Calculated properties

Crystal  Symmetry  Case  Functional  Remark  Result
Rh5In7  I4mm  neutral In vacancy (site 2 of 3), 36-atom cell  r²SCAN  -  D(E) averaged from about 0.4 eV below to about 0.4 eV above E<sub>F</sub> 0.564 states/eV per atom
MgBi<sub>2</sub>O<sub>4</sub> (magnesium bismuth oxide)  C2/m  (010) face, thickness t = 8.4 Å  HSEsol  -  valence band maximum below the vacuum level 5.91 eV
Co-Pd-Zn compound CoPd<sub>6</sub>Zn  P4/mmm  point defect Pd<sub>Co</sub><sup>0</sup>, 32-atom simulation cell, with respect to the elemental phases  PET-OMat-S (machine-learned potential)  -  energy of formation -0.26 eV
Sc-Sn-Bi compound Sc<sub>5</sub>SnBi<sub>4</sub>  I4/m  (001) face, thickness t = 8.9 Å  HSE06  doubtful: it includes the strain energy of another functional's geometry  specific surface energy 0.59 J m-2